DFT results

[DFT-HSE06] EuAgTeF (No. 129): formation energy = -2.07 eV/atom
[DFT-r2SCAN] CsInAs (C2/m): formation energy = -0.58 eV/atom
[DFT-HSE06] K2InGaTe4 (No. 82), I-4 order with 33% unlike pairs: formation energy = -0.79 eV/atom
[DFT-r2SCAN] LuAgP2 (No. 129): formation energy = -0.75 eV/atom
[DFT-HSE06] Y3PtZn2 (P-3m1) (remark: doubtful: it includes the strain energy of another functional's geometry): formation energy = -0.74 eV/atom
[r2SCAN+SOC] Zr3C2 (No. 127): formation energy = -0.31 eV/atom
[r2SCAN+SOC] CCl3F3Si (No. 12) (remark: doubtful: it includes the strain energy of another functional's geometry): formation energy = -1.57 eV/atom
[DFT-PBEsol] La2OsFeSi4 (No. 38): formation energy = -0.72 eV/atom
[MACE-MPA-0 (machine-learned potential)] NiAg8In5 (No. 38): formation energy = 0.00 eV/atom
[MACE-MPA-0+D3(BJ) (machine-learned potential)] CdGePSb (P1), P1 order with 58% unlike pairs: formation energy = 0.04 eV/atom
[MS2] GeTiO3 (Amm2): formation energy = -2.31 eV/atom
[MACE-MPA-0+D3(BJ) (machine-learned potential)] Na2H4GaO4Cl (No. 129): formation energy = -1.65 eV/atom
[optB88-vdW] Ti2Cu3Al (No. 65) (remark: doubtful: it includes the strain energy of another functional's geometry): formation energy = -0.14 eV/atom
[RPA@r2SCAN] LiMgBN2 (No. 119): formation energy = -1.04 eV/atom
[RPA@r2SCAN] Cr2PdB2 (No. 71) (remark: not the ground state; doubtful): formation energy = -0.15 eV/atom
[MACE-MPA-0 (machine-learned potential)] TiNbMo5 (No. 42): formation energy = -0.03 eV/atom
[DFT-PBEsol] HoCsSe2 (R-3m): formation energy = -1.67 eV/atom
[rev-vdW-DF2] CoTeI (No. 11): formation energy = -0.30 eV/atom
[DFT-r2SCAN] La2BiAs (P4/mmm): formation energy = -1.51 eV/atom
[DFT-HSE06] Mn3Pt (No. 223) (remark: doubtful: it includes the strain energy of another functional's geometry): formation energy = -0.20 eV/atom
[r2SCAN+D3(BJ)] C4H10N4O2 (P21/c): formation energy = -0.25 eV/atom
[vdW-DF3-opt2] MgTaRuIr (No. 216): formation energy = -0.54 eV/atom
[BEEF-vdW] TiMoReTe6 (Cm) (remark: doubtful: it includes the strain energy of another functional's geometry): formation energy = -0.24 eV/atom
[DFT-r2SCAN] H4CrNBr3 (No. 173): formation energy = -0.77 eV/atom